Calculated properties

formula & symmetry & system & method & formation energy [eV/atom] \\
\hline
Cu3Te2 (copper telluride) & P4mm, no. 99 & - & GGA-PBEsol & -0.04 \\
YGe2 (yttrium germanide) & P6/mmm, no. 191 & - & PET-OMat-S (machine-learned potential) & -0.50 \\
SbTe4 & P4/mcc & - & GGA-PBE & 0.06 \\
Sn2Ge2S4Se3Te & P3m1, no. 156 & m/n superlattice, m = 2, n = 2 & PBE+D3(BJ) & -0.28 \\